{"compound": "a-InGaZnO4 (cooling rate 3 K/ps)", "system": "Ga atom (bonded to 4 O; 3.58 Å from the defect) at an O vacancy (charge +2; the missing O was bonded to 1 In, 1 Ga and 2 Zn; nearest metals Zn at 2.1 Å, In at 2.2 Å, Zn at 2.3 Å, Ga at 2.6 Å and Ga at 3.6 Å)", "method": "r²SCAN", "remark": "such values missed their lab check; a learned potential made the glass; includes a lasting rearrangement of the glass", "⁷¹Ga quadrupole coupling C_Q (eQV_zz/h) [MHz]": -6.3, "electric-field-gradient (EFG) asymmetry η": 0.42}